Computed values

Compound; Space group; System; Method; Remark; Result
orthorhombic La5OSn3; Fmmm; Cl_O, 1-in-4 replacement; SOGGA; doubtful: it includes the strain energy of another functional's geometry; substitution energy 3.2 eV
rhombohedral AuCu2Y4Zn; R-3m; Li_Au, 1-in-4 replacement; PBEsol; -; density of states within about 0.4 eV of the Fermi level 0.785 states/eV per atom
Cu3GeO4; -; thin film exposing the (010) face, thickness t ≈ 11 Å (ordered-cell indices); r2SCAN; -; work function 5.0 eV
zinc-blende HgSe; F-43m; W_Hg, 1-in-16 replacement; TM; doubtful: it includes the strain energy of another functional's geometry; substitution energy 2.6 eV
trigonal AlCo2Ge2; P-3m1; -; PET-OMat-S (machine-learned potential); without LO-TO splitting; highest zone-center phonon frequency 342 cm⁻¹
NpAl4; Imma; -; PBEsol; not the ground state; "density of states within about 0.4 eV of the Fermi level 1.462 states/eV per atom; spin polarisation near the Fermi level 68.04 %; largest spin moment on one atom 3.438 μB"
Ga4N3As; Cm; (010) surface, 8.4 Å film; HSEsol; -; ionization potential 5.5 eV
monoclinic AgPd8Te2; C2/m; -; LDA; -; volume 16 Å³ per atom
CsCl-type AlRh; -; Ru_Al, dopant: Ru, 12.5%; WC; doubtful; net spin moment of the cell 1.105 μB
(100)-oriented orthorhombic O4Pb3 surface; Pbam; 17.0-Å-thick slab; LDA; -; ionization potential 6.5 eV
La6ZnBi2; P-62m; (10-10) surface, 22.4 Å film; HISS; doubtful: it includes the strain energy of another functional's geometry; surface energy 0.7 J/m²
VPt3; P63/mmc; (0001) surface, 8.9 Å film; r2SCAN; -; surface energy 1.8 J/m²